{"compound": "B4C", "space_group": "Cm", "system": "interstitial P", "method": "DFT-r2SCAN", "remark": "the spin is unsure; a lower state may be missing; this charge state isn't settled", "μ_P in the PAW sphere at defect charge state q = +2 [μB]": 0.01, "μ_P in the PAW sphere at defect charge state q = 0 [μB]": 0.04}